Calculated properties

With r2SCAN, we obtain for Ca<sub>6</sub>In<sub>2</sub>O [Fm-3m] a density of states within about 0.2 eV of the Fermi energy of 1.006 states/eV per atom. Calculations on Nb<sub>3</sub>V<sub>2</sub>W<sub>3</sub> [Immm] with HISS yield a density of states within about 0.2 eV of the Fermi energy of 0.627 states/eV per atom. Calculations on CoFe<sub>6</sub> [R-3m] with PBEsol yield a density of states within about 0.2 eV of the Fermi energy of 1.646 states/eV per atom. With r2SCAN, we obtain for D019 Fe<sub>3</sub>Ga a density of states within about 0.2 eV of the Fermi energy of 0.487 states/eV per atom, a spin polarisation in the vicinity of the Fermi level of -31.74 % and a maximum atom-resolved spin moment of 2.504 μB. Measurements on Fe3Ga (Fm-3m) find an ordered moment of 1.5 μB (for Fe, 298 K, site A). With rev-vdW-DF2, we obtain for NbSSe [P3m1] (on the lattice of MoSSe) a density of states within about 0.2 eV of the Fermi energy of 0.942 states/eV per atom. Calculations on TaRh<sub>2</sub>Co [Ama2] (on the lattice of WRh2Co) with AM05 yield a density of states within about 0.2 eV of the Fermi energy of 0.752 states/eV per atom. Calculations on TiTe<sub>3</sub> [P4/mmm] with r²SCAN+SOC yield a density of states within about 0.2 eV of the Fermi energy of 0.587 states/eV per atom, a maximum atom-resolved spin moment of 1.642 μB and a maximum magnitude of the site-projected orbital moment of 0.004 μB. With r2SCAN, we obtain for NiH<sub>3</sub> [Pm-3m] a density of states within about 0.2 eV of the Fermi energy of 0.211 states/eV per atom and a mean Fermi velocity ⟨v<sub>F</sub>⟩ of 6.247 10⁵ m/s. Calculations on MnCdS2 [P-4m2] (on the lattice of MnCoS2) with vdW-DF-cx yield a density of states within about 0.2 eV of the Fermi energy of 0.763 states/eV per atom, a mean Fermi velocity ⟨v<sub>F</sub>⟩ of 2.476 10⁵ m/s, a spin polarisation in the vicinity of the Fermi level of -19.60 % and a maximum atom-resolved spin moment of 3.636 μB. With MS2, we obtain for CoPtNi<sub>3</sub>Al<sub>3</sub> [P4mm] a density of states within about 0.2 eV of the Fermi energy of 0.571 states/eV per atom. With r²SCAN+rVV10, we obtain for NbWMoSe<sub>6</sub> [Cm] a density of states within about 0.2 eV of the Fermi energy of 0.393 states/eV per atom. Calculations on Pt<sub>3</sub>Co<sub>5</sub>Pd<sub>2</sub> [P3m1] with AM05 yield a density of states within about 0.2 eV of the Fermi energy of 1.076 states/eV per atom, a spin polarisation in the vicinity of the Fermi level of -65.16 % and a maximum atom-resolved spin moment of 2.009 μB.